DFT results

GGA-PBE predicts that the (001) surface of BaSn in Cmcm (9.5 Å film) has a density of states within about 0.2 eV of the Fermi level of 0.947 states/eV per atom.